Computed values

a single Ir adatom on Cu(111) under 1.5% of biaxial compression | r2SCAN+rVV10 (remark: this method missed its lab check on metal adatoms) | adsorption energy from the free atom (negative if bound) -4.178 eV